Calculated properties

In$_{2}$AlGaP$_{2}$Sb$_{2}$ [#8] | DFT (LDA) | energy of mixing from InAlPSb and InGaPSb in the Cm structure: -6.757 meV/atom